* rhombohedral sodium zirconium chloride (Na<sub>2</sub>ZrCl<sub>6</sub>) [R-3], 2D form, 4-layer: MS-PBEl (remark: doubtful) m<sub>e</sub>* 2.85 m_e
* RbLiSnBr5Cl [P1]: r²SCAN50 (remark: doubtful: it includes the strain energy of another functional's geometry) energy of mixing ΔE<sub>mix</sub> (reference states: RbLiSnCl<sub>6</sub> and RbLiSnBr<sub>6</sub>, both in space group P312) 0.131 meV per atom
* hexagonal Zr<sub>3</sub>Au<sub>3</sub>Cu<sub>2</sub> [P-62m]: SevenNet-l3i5 (machine-learned potential) (remark: doubtful: it relaxed to a cell whose proportions differ from the given one's by over 8%) C44 44.80 GPa, Poisson's ratio (Hill) 0.370, longitudinal sound velocity v<sub>l</sub> (polycrystalline) 3.827 km s⁻¹, polycrystalline transverse sound velocity 1.736 km s⁻¹, θ<sub>D</sub> from the mean sound velocity 220.8 K
* MnNi<sub>4</sub>Ge, (100)-oriented film, slab thickness of about 11 Å, surface indexed in the ordered cell: r2SCAN (remark: doubtful) electron work function 4.3 eV
* cubic Co<sub>2</sub>FeSi [Fm-3m], Ni dopant on a Si site, sublattice concentration 1/8: r2SCAN density of electronic states g(E) within roughly 0.4 eV on either side of the Fermi level 0.336 states/eV per atom, near-E<sub>F</sub> spin polarization -1.99 %, total magnetic moment per cell 46 Bohr magnetons, maximum spin magnetic moment on a single atom 3.053 Bohr magnetons
* Sc4CSeS2 [Cmmm]: PET-MAD-S 1.6 (machine-learned potential) arithmetic mean of the Voigt and Reuss shear moduli 71.00 GPa, E<sub>Hill</sub> 171.9 GPa, highest phonon frequency at q = 0 for the cell used in the calculation 461.6 cm⁻¹, energy of mixing ΔE<sub>mix</sub> (reference states: Sc<sub>4</sub>CSe<sub>3</sub> and Sc<sub>4</sub>CS<sub>3</sub>, both in space group Cmmm) -26.75 meV per atom, Poisson's ratio (Hill) 0.210, longitudinal sound velocity v<sub>l</sub> (polycrystalline) 6.901 km s⁻¹
* AuIn2 [Fm-3m], Hg substituting for In, 1 in 16: r2SCAN substitutional energy 0.5 eV
* orthorhombic La<sub>3</sub>ZnO [Imma], neutral La vacancy (13-fold site), supercell size: 30 atoms: LDA (remark: doubtful: a label or description may not fit the structure that was computed) density of electronic states g(E) within roughly 0.4 eV on either side of the Fermi level 0.767 states/eV per atom
* hexagonal Ni<sub>6</sub>Zn<sub>2</sub>Ge [P-62m]: PBEsol cell volume per atom 11 Å³/atom
* trigonal disilicon tritelluride (Si<sub>2</sub>Te<sub>3</sub>) [P-31m]: r²SCAN+rVV10 cell volume per atom 28 Å³/atom
* monoclinic Li<sub>3</sub>Lu<sub>3</sub>SeS<sub>5</sub> [Cm]: r2SCAN enthalpy of formation -2.1 eV per atom
* monoclinic Mg<sub>2</sub>ZrAg<sub>2</sub>Ga<sub>2</sub> [C2/m]: PBEsol (remark: doubtful: two programs disagree under PBEsol) imaginary part of the refractive index at 589 nm 2.892
* orthorhombic CaRu<sub>2</sub>CP [Cmcm], (100) slab, 7.5 Å thick layer: PBEsol computed energy gap 0.0 eV
* orthorhombic La<sub>2</sub>STe<sub>2</sub> [Cmc2<sub>1</sub>], (010) slab, 8.8 Å thick layer: HSE06 surface energy 0.7 J/m2
* orthorhombic InGaNSb [Pmn2<sub>1</sub>], (100) slab, 9.6 Å thick layer: PBEsol conduction band minimum below the vacuum level 4.4 eV
* B-type scandium(III) oxide [C2/m], Pb dopant on a Sc site (site 3 of 3), sublattice concentration 1/12: PBEsol substitutional energy 8.1 eV